Calculated properties

crystal, space group, system, method, remark, result
orthorhombic Pd5Bi, "Cmme, no. 67", -, mBEEF, -, DOS within ~0.4 eV of EF 0.730 states/eV per atom
monoclinic YLuGe2O7, "C2, no. 5", -, LMBJ, -, electron effective mass 0.57 mₑ
Ta3CaN, Cmcm, -, PBEsol, -, lowest ω_opt(Γ) (< 0 if imaginary) 46.06 cm^-1
triclinic C10H10Cl2CdN6O2, "P-1, no. 2", "+2.4% biaxial strain in (001), no Poisson relaxation", LDA, -, calculated minimum direct band gap 2.451 eV
monoclinic FeCo4Si, "C2/m, no. 12", cell parameters taken from FeCo4Ga, r2SCAN, -, DOS within ~0.2 eV of EF 0.726 states/eV per atom; spin polarisation of the electronic states near the Fermi level -53.92 %; maximum local spin moment 2.933 μB
tetragonal Hf5Os4Co, "P4/mmm, no. 123", -, vdW-DF3-opt2, -, DOS within ~0.2 eV of EF 0.409 states/eV per atom
tetragonal V2Pb, "I4/mmm, no. 139", cell parameters taken from V2Sn, r2SCAN, -, DOS within ~0.2 eV of EF 0.605 states/eV per atom; avg. Fermi velocity vF 3.089 10⁵ m/s
hexagonal Ga4Se3S, "P63mc, no. 186", under 3 GPa, HSE06+D3, -, calculated Eg 1.66 eV
C8H12S4, P-1, -, HSE06+D3, -, average volume per atom 11.5 Å3/atom
triclinic C10H6F6N2O2, "P-1, no. 2", under 6 GPa, HSE06+D3(BJ), doubtful: the cell isn't fully relaxed, calculated minimum direct band gap 4.100 eV; harmonic mean of the directional hole effective masses 2.420 mₑ
monoclinic In4Pd6SnPb, "C2/m, no. 12", -, r2SCAN, -, DOS within ~0.4 eV of EF 0.297 states/eV per atom
rhombohedral carbon disulphide, "R-3c, no. 167", under 1 GPa, HSE06+D3, -, average volume per atom 25.4 Å3/atom
rhombohedral Sc3C2, "R-3m, no. 166", under 15 GPa, r2SCAN, -, average volume per atom 14.5 Å3/atom
orthorhombic La3NdTe4Cl4, "Pmm2, no. 25", -, PET-OMat-S (machine-learned potential), -, average volume per atom 28.5 Å3/atom
monoclinic Zn2SnAs3, "Cm, no. 8", Cm ordered phase, HSE06, -, DOS within ~0.4 eV of EF 0.314 states/eV per atom
monoclinic GaAsAl4N2P4, "Cm, no. 8", -, LDA, -, harmonic mean of the directional hole effective masses 1.093 mₑ
tetragonal LuSc2ZnN, "P4/mmm, no. 123", -, MACE-MPA-0 (machine-learned potential), -, average volume per atom 17.9 Å3/atom
tetragonal Al5P2As3, "I-4m2, no. 119", -, r2SCAN, doubtful, electron effective mass 0.33 mₑ
cubic YGaCl6, "Fm-3m, no. 225", -, LAK, -, calculated minimum direct band gap 3.074 eV
tetragonal NiTaF6, "P4/mmm, no. 123", "P4/mmm-type order, 33% pairs of dissimilar atoms", PBEsol, -, average volume per atom 15.9 Å3/atom
C6H4Br2O2S, Pc, +1% biaxial strain in the (001) plane, rVV10, doubtful, electron effective mass 0.93 mₑ
hcp In, P63/mmc, -, M06-SX, doubtful: it includes the strain energy of another functional's geometry, total-energy difference E − E_I4/mmm -4.90 meV/atom
monoclinic Hf3Si5Ge, "C2, no. 5", -, PET-MAD-S 1.6 (machine-learned potential), -, lowest ω_opt(Γ) (< 0 if imaginary) 98.69 cm^-1
orthorhombic BaV4O9, "Pmmn, no. 59", -, PBEsol, -, E_f -2.61 eV/atom
tetragonal Rb2MgBr2Cl2, "I4/mmm, no. 139", -, PET-MAD-S 1.6 (machine-learned potential), without LO-TO splitting, highest phonon wavenumber at q = 0 (without LO–TO splitting) 252 cm^-1
tetragonal RbCd4Bi3, "P4/mmm, no. 123", -, PBEsol, -, DOS within ~0.2 eV of EF 0.217 states/eV per atom
Ca3RhCu, P21/m, -, PET-OMAD-S (machine-learned potential), -, E_f -0.20 eV/atom
tetragonal ZrMoNi2Si4, "P4mm, no. 99", -, r2SCAN, -, DOS within ~0.2 eV of EF 0.692 states/eV per atom
tetragonal SrCuIn3, "I4mm, no. 107", -, SevenNet-0 (machine-learned potential), -, lowest ω_opt(Γ) (< 0 if imaginary) 38.66 cm^-1
monoclinic BF2, "P21/c, no. 14", under 2 GPa, r²SCAN+D3(BJ), -, calculated Eg 5.55 eV
tetragonal Fe5Sn7, "I4mm, no. 107", -, LDA, -, DOS within ~0.4 eV of EF 0.902 states/eV per atom; spin polarisation of the electronic states near the Fermi level -34.69 %; maximum local spin moment 1.842 μB
cubic ZrAg3S4, "P-43m, no. 215", -, HSE06, doubtful: it includes the strain energy of another functional's geometry, E_f -0.57 eV/atom